First-principles data

crystal & space group & theory & result \\
\hline
TmAlCO & P6$_{3}$mc, #186 & DFT (r2SCAN) & formation energy per atom -1.93 eV per atom \\
Na2BaSn & Fm-3m & DFT (r2SCAN) & formation energy per atom -0.40 eV per atom \\
orthorhombic Ca$_{5}$Sb$_{3}$ & - & r2SCAN+rVV10 & shear modulus G 28 GPa; Young's modulus of elasticity 67 GPa \\
TlCu$_{2}$VO$_{4}$ & P4$_{2}$/n, #86 & DFT (r2SCAN) & density 4.78 g/cc; signed distance to the hull of all other phases (positive above) 95 meV atom⁻¹; cohesive energy of the solid 4.65 eV per atom \\
Rb$_{2}$Pt & Fm$\bar{3}$m, #225 & r2SCAN+rVV10 & density 5.19 g/cc; signed distance to the hull of all other phases (positive above) 157 meV atom⁻¹; cohesive energy of the solid 2.55 eV per atom \\
MgNi & P4/mmm, #123 & DFT-PBE & volume 14.2 Å³/atom \\
Cd$_{3}$Si$_{13}$P$_{12}$Cl$_{10}$ & P$\bar{3}$, #147 & r2SCAN+rVV10 & net magnetic moment μ 0.00 μ_B/atom \\
KAuBr$_{3}$ & C2/m, #12 & r2SCAN+rVV10 & density 5.04 g/cc; signed distance to the hull of all other phases (positive above) 10 meV atom⁻¹; cohesive energy of the solid 2.76 eV per atom \\